With r2SCAN, we obtain for the (100) face of PdAsSe (#198) (top layer AsSe, then Pd) an outer atoms move out from slab middle (Se) of 0.03 Å and an outer atoms move out from slab middle (As) of -0.02 Å.
With r2SCAN, we obtain for the (110) surface of HfZr3O (Pm-3m) (ending in half a plane of Zr over HfZrO) a tensile surface stress averaged over directions of 1.5 N/m.
Calculations on the (11-1) surface of ZnWO4 (P21/c) (ending in 2 O over O) with r2SCAN yield a tensile surface stress averaged over directions of -2.8 N/m.
Calculations on a germanium–zirconium defect pair (Ge_La–Zr_La) in A-La2O3 with r2SCAN (remark: Ge_La–Zr_La(0) has rearranged away from the named sites; the host may rearrange around Ge_La–Zr_La(0)) yield a transition level above valence band (+2/0) of 2.50 eV and a transition level above valence band (0/-2) of 3.65 eV.
Calculations on the (11-1) face of Cd2Zn2Te3Se (#5) (top layer ZnTe, then CdTe, from the bulk band edges) with HSE06 yield an electron affinity of 4.02 eV.
With r2SCAN, we obtain for the (001) face of Pd3Sn4 (#12) (top layer PdSn, then Sn) a tensile surface stress averaged over directions of 0.6 N/m.
With r2SCAN, we obtain for CuAu-I GaAlAs2 a nearest neighbours (Al–As) of 2.45 Å and a nearest neighbours (Ga–As) of 2.46 Å.
With r2SCAN, we obtain for the (010) surface of Li5NbO5 (C2/m) (ending in Li5NbO5 over Li5NbO5) a filled surface states above valence top of 0.15 eV and a tensile surface stress averaged over directions of 1.7 N/m.
Calculations on the (100) face of NiCu2Zn (#123) (top layer NiCu, then CuZn) with r2SCAN yield a work function of 4.74 eV.
With HSE06, we obtain for interstitial Sr in Sr3Sc2O6 (I4/mmm) (remark: further charges may be stable) a transition level above valence band (+2/+1) of 3.70 eV and a transition level below conduction band (+2/+1) of 0.35 eV.
With r2SCAN with HSE06 band edges, we obtain for interstitial hydrogen in chalcopyrite ZnSiAs2 (in the growth that favours it most) a formation energy with Fermi level at valence band top (charge +1) of 1.15 eV and a formation energy with Fermi level at valence band top (charge -1) of 2.73 eV.
With r2SCAN, we obtain for the (101) face of KCuAlF6 (#62) (top layer F, then Cu and K, from the bulk band edges) an electron affinity of 4.97 eV.
With r2SCAN with HSE06 band edges, we obtain for a vacant calcium site in Ca2NF (#227) a transition level above valence band (-1/-2) of 1.55 eV and a transition level below conduction band (-1/-2) of 1.45 eV.
Calculations on a neutral vacant sulfur site in NaNd(SO4)2 (#2) (site 2i at 0.13 0.32 0.79, S-rich) with r2SCAN yield a unrelaxed formation energy of 14.93 eV and a change of net moment without 4f moments of 0.0 μB.
With r2SCAN+U, we obtain for a random alloy of Sr1.333Ba0.667Ti6O13 (C2/m) a formation energy of -3.33 eV per atom.
With r2SCAN with HSE06 band edges, we obtain for germanium on the nitrogen site in Ge2ON2 (#36) a zero phonon line (hole capture at charge -1) of 2.39 eV, a relaxation energy (hole capture at charge -1) of 0.72 eV, a mean phonon energy (hole capture at charge -1) of 47 meV, a lower bound on the Huang Rhys factor (hole capture at charge -1) of 15.4, a classical barrier to nonradiative capture (hole capture at charge -1) of 0.97 eV and an emission peak if radiative (hole capture at charge -1) of 1.67 eV.
With HSE06, we obtain for oxygen on the bromine site in Pb2(BO3)Br (#150) a transition level above valence band (+1/0) of 0.99 eV, a transition level below conduction band (+1/0) of 3.29 eV, a transition level above valence band (0/-1) of 1.33 eV and a transition level below conduction band (0/-1) of 2.96 eV.
Calculations on the (101) face of KSn2Br5 (#140) (top layer a half layer of Br, then Br and Sn, from the bulk band edges) with r2SCAN+rVV10 yield an ionization potential of 6.37 eV.
With HSE06, we obtain for a fluorine–vacancy defect pair (F_O–Va_Hf) in o-HfO2 (#29) (remark: F_O–v_Hf can rearrange into a lower defect) a metastable transition level above valence band (-1/-2) of 1.90 eV, a metastable transition level below conduction band (-1/-2) of 4.19 eV, a metastable transition level above valence band (-2/-3) of 1.56 eV and a metastable transition level below conduction band (-2/-3) of 4.52 eV.
With r2SCAN, we obtain for the (10-10) face of NiAs-type TiSb (#194) (top layer Sb, then 2 Ti) a moment within spheres of topmost atoms (Ti) of 0.06 μB.
Calculations on a fluorine atom occupying a tellurium lattice site in PtSnTe (#29) (in the growth that favours it most) with r2SCAN with HSE06 band edges (remark: further charges may be stable) yield a formation energy with Fermi level in mid gap of 1.18 eV.
With HSE06, we obtain for a magnesium–silicon defect pair (Mg_Ga–Si_Ga) in beta-Ga2O3 a transition level above valence band (+1/0) of 0.48 eV and a transition level below conduction band (+1/0) of 3.71 eV.
With HSE06, we obtain for the (111) face of cubic K2PtBr6 (#225) (top layer KBr3, then Pt, from the bulk band edges) an ionization potential of 6.92 eV.
With r2SCAN, we obtain for the (110) face of CaMgSnO4 (#74) (top layer a half layer of Ca, then 2 O) an outer atoms move out from slab middle (Ca) of -0.45 Å.